| Formula | System | Theory | Remark | Result |
|---|---|---|---|---|
| initially bare amorphous-phase HfO$_2$ with 5.0 × 10¹⁴ S atoms/cm² incorporated in place of O | reaction O(surface) + H2S(g) → S(surface) + H2O(g), simulation cell with a 1.20 nm² cross-section parallel to the surface | r2SCAN+rVV10 | not checked against measurements; a rebuilt layer, which a real surface needn't reach; one patch of a glass that a learned potential made | mean differential reaction energy over the range from zero to this coverage 0.14 eV; average reaction energy from 2.5 per nm² to this coverage 0.44 eV |
| β-Si$_3$N$_4$(10$\bar{1}$0) slab, initially unpassivated, carrying adsorbed chlorine at an areal density of 3.0 atoms/nm² | reaction Cl(g) → Cl(surface), simulation cell with a 1.32 nm² cross-section parallel to the surface | rev-vdW-DF2//r2SCAN+rVV10 | not checked against measurements; a rebuilt layer, which a real surface needn't reach | mean differential reaction energy over the range from zero to this coverage -4.45 eV |
| initially clean Al(110) after adsorption of 13.3 Br atoms per nm² | reaction Br(g) → Br(surface), simulation cell with a 0.90 nm² cross-section parallel to the surface | RPBE//r2SCAN+rVV10 | r2SCAN+rVV10 missed its lab check; a rebuilt layer, which a real surface needn't reach | mean differential reaction energy over the range from zero to this coverage -2.62 eV |
| initially clean Mo(100) after adsorption of 2.5 Cl atoms per nm² | reaction HCl(g) → Cl(surface) + 1/2 H2(g), simulation cell with a 0.79 nm² cross-section parallel to the surface | rev-vdW-DF2//r2SCAN+rVV10 | r2SCAN+rVV10 missed its lab check; r2SCAN+rVV10's magnetism here may be an artefact | mean differential reaction energy over the range from zero to this coverage -2.33 eV |